## Cd₃Sb₂I₆ (P-3m1)
G0W0@r²SCAN (with r²SCAN's spin-orbit coupling added) results
smallest direct bandgap in single-shot GW (G₀W₀) with spin–orbit effects: 1.75 eV
theoretical minimum direct gap minus fundamental gap from G0W0 with spin-orbit coupling: 0.10 eV